With r2SCAN+rVV10, we obtain for Y6Te3Se2S [C2/m] an optical dielectric constant (real part, 633 nm) of -3.8 and an imaginary part of the relative permittivity at 633 nm of 10.
Calculations on tetragonal CaY₂In₃ [P4/mmm] with r²SCAN yield an optical dielectric constant (real part, 633 nm) of -0.64 and an imaginary part of the relative permittivity at 633 nm of 27.
With r²SCAN, we obtain for Y4RhAl [F-43m] an optical dielectric constant (real part, 633 nm) of 3.3 and an imaginary part of the relative permittivity at 633 nm of 16.
With r²SCAN, we obtain for hexagonal NbS (niobium monosulfide) [P6̄m2] an optical dielectric constant (real part, 633 nm) of 6.2 and an imaginary part of the relative permittivity at 633 nm of 7.4.
With r2SCAN+rVV10, we obtain for orthorhombic Ba₃Pt₂Sb₃ [Cmcm] an optical dielectric constant (real part, 633 nm) of 6.7 and an imaginary part of the relative permittivity at 633 nm of 15.
Calculations on orthorhombic LuZn₂ [Imma] with r²SCAN yield an optical dielectric constant (real part, 633 nm) of -9.2 and an imaginary part of the relative permittivity at 633 nm of 12.
With r²SCAN, we obtain for orthorhombic ZrTi₂Ir₂In₃ [Amm2] an optical dielectric constant (real part, 633 nm) of -2.1 and an imaginary part of the relative permittivity at 633 nm of 26.
With r²SCAN, we obtain for SrIr2Zn2 [I4/mmm] an optical dielectric constant (real part, 633 nm) of 10 and an imaginary part of the relative permittivity at 633 nm of 31.